Simulation summary

bare m-ZrO2(-111) surface, surface Zr atom (bonded to 6 O and H; 0.9 Å below the adsorbate-free surface's top heavy atom) beside intact adsorbed SiH3(NiPr2), adsorbate coverage of 0.75 per nm² by r²SCAN+rVV10 → distance from Zr to its nearest bonded O neighbour 2.01 Å, longest Zr-O bond distance 2.36 Å, d(Zr–H) 2.07 Å